Rb2RhCl4F2 (C2/m) was studied in r²SCAN+rVV10, where its effective density of valence states at 300 K equals 1.9e+20 per cm³, its distance to the next valence band of its spin equals 0.08 eV and its distance to the valence top of the other spin equals 0.31 eV. Ca2SnBi5 (Imm2) was studied in r²SCAN+rVV10, where its nearest neighbours (Bi–Bi) equals 3.33 Å, its nearest neighbours (Sn–Bi) equals 3.34 Å and its nearest neighbours (Ca–Bi) equals 3.42 Å. rock-salt ThS was studied in DFT (r2SCAN), where its shear modulus equals 40.6 GPa, its Young's modulus equals 110 GPa, its Poisson ratio equals 0.35, its density equals 9.36 g/cm³, its hydrostatic bulk modulus equals 124 GPa and its universal anisotropy index equals 9.9. When it is measured, the density is 9.57 g/cm³ (NaCl type) and the bulk modulus is 145 GPa (powder, isothermal, static compression). TaW6Mo (P4/mmm) was studied in DFT (r2SCAN), where its states at Fermi level with spin-orbit coupling equals 0.35 per eV per atom.